DFT results

crystal & case & functional & result \\
\hline
monoclinic P21/c Hf$_{0.5}$Zr$_{0.5}$O$_{2}$ with 3.12% cation-site Ba doping and 1.56% of O sites vacant for charge compensation & stress-free, Zr$_{16}$Hf$_{15}$BaO$_{63}$ SQS supercell, one configuration & r²SCAN+rVV10 & effective coordination number around O 3.4; d$_{mean}$(O), bond length 2.134 Å \\
Sc-doped orthorhombic Pbcn Hf$_{0.5}$Zr$_{0.5}$O$_{2}$ with 6.25% of cation sites doped and charge-compensating O vacancies on 1.56% of O sites & stress-free, Hf$_{15}$Zr$_{15}$Sc$_{2}$O$_{63}$ SQS supercell, one configuration & r²SCAN+rVV10 & effective coordination number around O 2.9; d$_{mean}$(O), bond length 2.085 Å \\
Hf$_{0.5}$Zr$_{0.5}$O$_{2}$ in the centrosymmetric orthorhombic Pbcn structure with yttrium substituting for 6.25% of the cations and fluorine for 3.12% of the anions & stress-free, Hf$_{15}$Zr$_{15}$Y$_{2}$O$_{62}$F$_{2}$ SQS supercell, one configuration & r²SCAN+rVV10 & effective coordination number around O 2.9; d$_{mean}$(O), bond length 2.091 Å; effective coordination number around F 2.9; d$_{mean}$(F), bond length 2.224 Å \\
monoclinic P21/c Hf$_{0.5}$Zr$_{0.5}$O$_{2}$ with 6.25% cation-site Lu doping and 1.56% of O sites vacant for charge compensation & on a (001) polar-phase template at 0% epitaxial strain, in its own energetically favored orientation, one Hf$_{15}$Zr$_{15}$Lu$_{2}$O$_{63}$ quasirandom configuration & r²SCAN+rVV10 & effective coordination number around O 3.4; d$_{mean}$(O), bond length 2.135 Å \\